Calculated properties

formula  space group  case  theory  phonon-limited resistivity at 77 K from the Ziman formula (r2SCAN, including any spin-orbit correction) [micro-ohm cm]
Hf2ZnN  #63  -  the Boltzmann equation for a metal (r2SCAN, scaled by Ziman's formula, with PBEsol's spin-orbit correction)  11.30
LaIr2B2  Fddd  spin-orbit: if heavy  the Boltzmann equation for a metal (r2SCAN, scaled by Ziman's formula, with PBEsol's spin-orbit correction)  9.53
Na4HgIn3  #115  -  the Boltzmann equation for a metal (r2SCAN, scaled by Ziman's formula, with PBEsol's spin-orbit correction)  6.34
CaPt4In6  #121  -  the Boltzmann equation for a metal (r2SCAN, scaled by Ziman's formula, with PBEsol's spin-orbit correction)  15.87
TaFeP  #62  -  the Boltzmann equation for a metal (r2SCAN, scaled by Ziman's formula, with PBEsol's spin-orbit correction)  5.51
BaIr2B2  #139  -  the Boltzmann equation for a metal (r2SCAN, scaled by Ziman's formula, with PBEsol's spin-orbit correction)  3.31
Lu3HfAs4  #65  -  the Boltzmann equation for a metal (r2SCAN, scaled by Ziman's formula, with PBEsol's spin-orbit correction)  3.17
LaIrGe3  #107  -  the Boltzmann equation for a metal (r2SCAN, scaled by Ziman's formula, with PBEsol's spin-orbit correction)  4.68